{"formula": "MgS4Se2Zn5", "sg": "P3m1", "xc": "r2SCAN meta-GGA", "m_e* [m_e]": 0.19}